First-principles data

hydroxyl-terminated monoclinic HfO₂(1̄11) with 2.3 terminal and 2.3 bridged OH per nm², band of the Hf-O stretch of OH bonded to Hf (mixed with the torsion of OH bonded to Hf; 3 modes per cell) at the reacting site before the step O-H* + HfI4 → O-HfI3* + HI, 1.3 nm² cell by r2SCAN+rVV10 (remark: such values missed their lab check in r2SCAN+rVV10; less sure, as it couples to atoms that were held) => minimum harmonic wavenumber among the band's modes 518 1/cm, upper end of the band's harmonic frequency range 542 1/cm, harmonic IR band position for out-of-plane polarization 541 1/cm, harmonic IR band position for light polarized parallel to the surface 535 1/cm
W substituting for Si at the (101) twin boundary in MnP-type NiSi, substituting for Si 3.2 Å from the boundary plane, one solute atom per 1.01 nm² by r2SCAN meta-GGA (remark: not checked against measurements) => E_seg relative to a substitutional site in bulk NiSi (negative if bound) -0.36 eV
rutile tin dioxide in P4₂/mnm, chromium dopant on a tin site, neutral, 2 unpaired electrons by r2SCAN meta-GGA => on-site spring constant k_min of chromium in the most compliant direction 17.9 eV/Å², on-site force constant of Cr along the intermediate principal axis 19.7 eV/Å², Cr self-force constant along the stiffest principal axis 27.5 eV/Å²
AlN(0001) with 0.75 F per top-layer Al atom, C atom (bonded to H and 2 C; one of 3 alike) of intact adsorbed pyridine, coverage 1.00 per nm² by r2SCAN+rVV10 (remark: the slab has an unscreened polarization field; a bond of the surface opens) => C-H bond distance 1.08 Å, shortest C–C bond length 1.37 Å, longest C-C bond distance 1.39 Å, Δz above the uppermost heavy atom of the adsorbate-free surface 2.0 Å
one molybdenum atom adsorbed on a 1T-phase HfSe₂ monolayer by transition-state theory on HSE06//r2SCAN+rVV10 with r2SCAN+rVV10's prefactor (remark: the same calculation in r2SCAN+rVV10 missed its lab check on barriers; assumes that the spin changes freely along the path) => adatom hop rate per path along the easy diffusion direction at 25 °C 8.9e-08 s⁻¹, adatom hop rate per path along the easy diffusion direction at 100 °C 0.00085 s⁻¹, adatom hop rate per path along the easy diffusion direction at 250 °C 30 s⁻¹, adatom hop rate per path along the easy diffusion direction at 400 °C 9800 s⁻¹
a parallel bilayer of CdI2-type ZnBr2 on SnSe2 in AbC AbC stacking, sites lettered from the bottom, anions in capitals, strained to a common lattice by DFT-LDA (remark: not checked against measurements) => perpendicular distance between facing atomic planes of neighbouring layers 3.051 Å, potential step ΔV (upper minus lower vacuum) 140.1 mV, wavenumber of the rigid-layer shear mode 15.4 1/cm, out-of-plane rigid-layer mode frequency 27.9 1/cm
baddeleyite (zirconia), carbon dopant on an oxygen site next to a niobium dopant on a zirconium site, charge +3, on the O site with 3 Zr at 2.05 to 2.16 Å by r2SCAN meta-GGA (remark: such values missed their lab check, which had only other elements) => initial-state Zr 3d ΔBE referenced to the defect-free host (1 atom, distance to defect center 2.9 Å, algebraic minimum over 2 nonequivalent sites at that distance) 0.31 eV, initial-state chemical shift of the zirconium 3d binding energy, referenced to the perfect lattice, for the atom with the higher value of 2 distinct kinds lying 2.9 Å from the centre of the defect 0.65 eV, ΔE_B(Zr 3d) w.r.t. perfect bulk (initial-state approx., 1 atom, 3.3 Å from defect center) 0.79 eV, ΔE_B(Zr 3d) w.r.t. perfect bulk (initial-state approx., 1 atom, 3.5 Å from defect center) 0.79 eV
reaction Ni(CH2CHCH2)Cp(g) → Ni(s) + CpH(g) + 1/3 CH3CHCH2(g) + C2H2(g) by optB88-vdW//rev-vdW-DF2 (remark: this method missed its lab check, putting depositions too far uphill) => reaction energy (electronic) 1.54 eV, ΔG_rxn (200 °C, each gas at 1 bar) 0.41 eV, ΔG_rxn (300 °C, each gas at 1 bar) 0.19 eV, ΔG_rxn (400 °C, each gas at 1 bar) -0.02 eV
HfSiO4 in I41/amd, N on O's site, net spin 1 μB at charge +2 and 0 μB at charge +1, in a metastable form at charge +2 by HSE06 hybrid DFT (remark: one charge is never the lowest (negative U); the same atoms are lower as another defect; the spin is unsure; such values missed their lab check) => E_rel (q = +2, from the q = +1 geometry) 1.30 eV, S (q = +2, from the q = +1 geometry) 30, effective harmonic phonon energy of the q = +2 potential energy curve in the +2/+1 configuration coordinate diagram 37 meV, E_rel (q = +1, from the q = +2 geometry) 1.47 eV, S (q = +1, from the q = +2 geometry) 32, effective harmonic phonon energy of the q = +1 potential energy curve in the +2/+1 configuration coordinate diagram 41 meV
loss of one O atom from adsorbed RhO₂ to the Rh(100) surface, leaving RhO* and O* by rev-vdW-DF2 (remark: this method puts whole depositions too far uphill) => ΔE_r (each adsorbed species calculated separately) 0.13 eV
clean Si(001)-(2×1) surface, neutral S atom on Si's site, 2.36 nm² cell by r2SCAN+rVV10 (remark: includes a rearrangement of the surface; the reference's carrier lies at the surface, so it depends on that one's depth) => mean host–S bond length for substitutional S in the fourth atomic layer under a dimer row 2.21 Å
the gas-phase ligand exchange ScBr3 + SiH2Cl2 → ScHBr2 + SiHBrCl2 by CCSD(T)//ωB97X-D3(BJ) (remark: not checked against measurements) => reaction enthalpy ΔH_r (298 K) 141.5 kJ mol⁻¹
elementary step *CNH₂ → *CNH + *H on tetragonal-phase MoSi₂(110) with mixed Mo/Si termination by harmonic transition-state theory on r2SCAN+rVV10//rev-vdW-DF2 (remark: the same calculation in rev-vdW-DF2 missed its lab check on barriers) => log10 of the rate constant of the forward reaction in s⁻¹ at 200 °C -0.3, log10 of the rate constant of the forward reaction in s⁻¹ at 300 °C 2.1, log10 of the rate constant of the forward reaction in s⁻¹ at 400 °C 3.8, log10(k_rev/s⁻¹) at 300 °C, per site at unit coverages 6.3
solid-phase Fe₃(CO)₉S₂, molecular crystal, space group P-1, 2 formula units per primitive cell by rev-vdW-DF2 (remark: this method missed its lab check on differences between like compounds; this functional's sublimation energies depend on the pseudopotentials) => electronic energy change on sublimation (no vibrational terms) 109.7 kJ mol⁻¹, latent heat of sublimation at 298 K 105.0 kJ mol⁻¹, static sublimation energy without molecular relaxation 113.2 kJ mol⁻¹, molecular relaxation energy (gas-phase minimum minus isolated molecule at its crystal geometry) -3.5 kJ mol⁻¹
In2O3 (Ia-3) with Zr on 1.56% of the In sites (4.8×10²⁰ cm⁻³), periodic array of neutral dopants, site beside 6 O, at the undoped r2SCAN lattice, site symmetry 2, no spin-orbit coupling by TASK on r2SCAN geometries (remark: the same calculation in HSE06 missed its lab check; another form is close in energy, and other methods may prefer it) => calculated band-gap change ΔE_g for jellium electron doping of the pure host to the same carrier concentration -0.025 eV, optical gap widening in a charged cell of the undoped host with as many extra electrons and a uniform positive background 0.746 eV, m*_opt (undoped host + jellium, same electron concentration) 0.344 m_e, Drude plasma frequency of the pristine host with the same electron concentration and a uniform compensating background 1.38 eV
the aqueous cleavage of the Si-O bond of Si(OH)3-OPO(OH)2 (a cluster model of phosphosilicate glass) by F⁻ with NH4⁺, 3 further explicit waters, etchant at 1 mol/L, its parts already together, associative path by ωB97M-V/C-PCM//B3LYP-D4 (remark: this method missed its lab check) => ΔG‡ at 25 °C (maximum rise in G from the reactants or any prior minimum) 32.8 kJ mol⁻¹, per-bond log10 TST rate (rate in s⁻¹) for 1 M preassociated etchant at T = 25 °C 7.0
reaction Al(C2H5)2(EtCp)* → Al(C2H5)(EtCp)* + C2H5* on Al-terminated Ni2Al3(10-11) by RPBE//rev-vdW-DF2 (remark: this method puts whole depositions too far uphill; an adsorbate's ring lies on the surface, and has nearly left its metal) => ΔE_r (each adsorbed species calculated separately) -0.61 eV
ferroelectric lithium niobate, calcium dopant on a lithium site, in the growth that favours it most, with chemical potentials relative to the elements of -3.64 eV for Ca and -1.75 eV for Li by r2SCAN with HSE06 band edges (remark: not checked against measurements) => charge-state +1 formation energy (E_F at the VB maximum) -3.16 eV, defect formation energy at mid-gap -0.64 eV
pristine Ru(0001), band of the skeletal bend at C bonded to O, Ru and W (mixed with the skeletal bend at W bonded to four C and four Ru; the lower in wavenumber of 2 such; one mode per cell) at the reacting site after the step W(CO)5* → W(CO)4* + CO* (earlier: W(CO)6 dissociates at its bond to CO), 1.0 nm² cell by rev-vdW-DF2 (remark: such values missed their lab check in r2SCAN+rVV10; the product may have lower forms) => harmonic vibrational frequency 331 1/cm
amorphous indium-zinc oxide (1:5 In:Zn), H atom (of a hydroxyl; nearest O at 0.982 and 2.87 Å; its O has Zn at 1.98 Å (which has 4 O), Zn at 2.01 Å (4 O), Zn at 2.07 Å (4 O); H at 1.53 Å) at two interstitial H from a split H2 (charge 0; as one H on metal and a hydroxyl; the metals nearest to either H are Zn at 1.7 Å, Zn at 1.7 Å, Zn at 2.3 Å, Zn at 2.4 Å and Zn at 2.6 Å) by r2SCAN meta-GGA (remark: such values missed their lab check, which had only other elements; a learned potential made the glass) => ²H QCC (C_Q) 0.248 MHz, quadrupolar asymmetry 0.06
ligand exchange between [WO₃(OH)]⁻ and C₂H₄O₃ yielding [WO₂(C₂H₂O₃)(OH)]⁻ and H₂O in aqueous solution, ligand, in any protonation state: glycolate by DLPNO-CCSD(T)/CBS//B3LYP-D4 plus ωB97M-V/SMD solvation with no outer waters (remark: not checked against measurements, and ωB97M-V/SMD's mean absolute error on binding constants is 9.3 log units) => logarithmic equilibrium constant log K at 25 °C 5.4
the reaction Al(CH3)2ClI* → Al(CH3)ClI* + CH3* on Al/Cu-terminated η2-CuAl(001) (axes b < c < a) by RPBE//rev-vdW-DF2 (remark: this method puts whole depositions too far uphill) => ΔE_r (each adsorbed species calculated separately) -0.50 eV
adsorbed H atom on the Si-terminated (110) surface of Mo₃Si carrying 8.9 preadsorbed Si per nm², 1.35 nm² cell by optB88-vdW//rev-vdW-DF2 (remark: the same calculation in rev-vdW-DF2 missed its lab check on clean surfaces) => formation energy referenced to gas-phase H₂ -0.40 eV, change in adsorption energy relative to the clean surface (positive = weaker binding) -0.38 eV
glassy GeO₂, one H2 molecule, at one cell's bottleneck, in a ring of 8 Ge and 8 O atoms, centred 2.21 Å from the nearest atom of the undisturbed glass, closest contact H to O 2.07 Å by r2SCAN+rVV10 (remark: a learned potential made the glass) => distance covered in the barrier-crossing hop 5.3 Å, maximum net host-atom displacement Δr_max for the jump 0.1 Å, single-jump E_a from the less stable side (coarser settings) 0.33 eV, diffusion barrier of that individual hop from its more stable site, with coarser settings 0.36 eV
amorphous mixed oxide of indium, gallium and zinc in the atomic proportions 4:1:1, In atom (with a share of the trapped electrons; neighbours O at 2.20, 2.21, 2.23 and 2.34 Å; nearest metal Ga at 2.82 Å; 4.95 Å from the defect) at an O vacancy holding one H (charge -1; as H on metal; the missing O was bonded to 2 In, 1 Ga and 1 Zn; nearest metals Zn at 2.0 Å, In at 2.2 Å, In at 2.3 Å, Ga at 2.5 Å and Ga at 3.3 Å) by r2SCAN meta-GGA (remark: not checked against measurements; a learned potential made the glass; it may ionize in a larger cell; metals trap two of the electrons, and in HSE06 such forms are almost never as stable as charge +1; without the cell's charged background, about 0.2 eV higher per unit of positive charge; with the core hole its sign may differ) => ΔE_B(In 1s, initial state) with respect to the pristine-film In average 0.22 eV, change in the atom's initial-state In 1s binding energy on introducing the defect 0.05 eV
diamond cubic silicon in Fd3̄m, substitutional platinum impurity next to the lithium interstitial, in its lowest form at each charge by r2SCAN meta-GGA (remark: the spin is unsure) => lowest of the three principal elastic dipole components, charge +1, Fermi level pinned to the VBM (positive = lattice dilation) -2.9 eV, elastic dipole tensor, middle principal component, q = +1, E_F at VBM, positive if the defect expands the lattice -1.9 eV, highest principal component of the elastic dipole tensor, P_max (charge state +1, Fermi level at the valence band maximum, positive for expansion of the host) 12.3 eV
pristine (010) facet of β-phase Ga₂O₃, etch step *OH + *OH → *O + H2O(g) (H2O forming from OH and a neighbouring OH; once the site has reacted with 2 HF), 1.37 nm² cell by r2SCAN+rVV10 (remark: the surface is metastable, as it has a lower form) => vacuum-aligned highest occupied level of the product slab, free of gaseous products -6.98 eV, E_LUMO − E_vac of the slab (after the step, any gaseous product desorbed) -5.16 eV, outward surface dipole change per cell from before to after the step, with any gas-phase product removed -0.46 e Å
C_3≡C• centre near the SiO₂/diamond(111) interface, 0.7 Å into the diamond from interface 1, total charge 0, reaction: C• + H2 → C-H + H by RPBE (remark: one path at one site in one model; not checked against measurements) => E_a,fwd 0.58 eV, E_TS − E_FS 0.40 eV, energy of reaction (final minus initial state) 0.17 eV
bare Mo(110) surface, N atom (in C8H24N4Ta; bonded to 2 C and Ta, and to Mo of the surface; one of 3 alike) of the adsorbed product of the step Ta(NMe2)5 → Ta(NMe2)4* + NMe2*, coverage 0.89 per nm² by PBEsol ΔSCF on r2SCAN+rVV10 geometries (remark: not checked against measurements; the product may have lower forms) => core-level N 1s binding-energy shift (relative to N bonded to 2 C and Ta in gaseous Ta(NMe2)5, a mean over 5 such atoms, after adding the adsorbate-free surface's work function) 1.01 eV
C diffusion along the Σ3 (111)[1-10] symmetric tilt grain boundary in bcc Ta by RPBE (remark: the same calculation in r2SCAN missed its lab check) => relative stability of substitutional C (energy above the lowest-energy C state there) 0.48 eV, energy penalty for interstitial occupancy by C relative to its most stable state there 0.00 eV
beta-silicon nitride, silicon-on-nitrogen antisite next to a titanium dopant on a silicon site, charge +2, spin 3/2, on the N site with 3 Si at a mean 1.74 Å, about Cs symmetry, nucleus: Ti with 5 N at 2.34 to 2.75 Å and 3 Si at 2.56 to 2.66 Å, part of the defect and with the most spin by DD-PBE0 on HSE06 geometries (remark: the ground state is unsure) => N↑ − N↓ in the atom's Voronoi cell 2.158 electrons
diffusion of the pair of substitutional W and a vacancy on Al sites in bulk CsCl-type IrAl by DFT (PBEsol) (remark: not checked against measurements) => activation barrier for migration 3.97 eV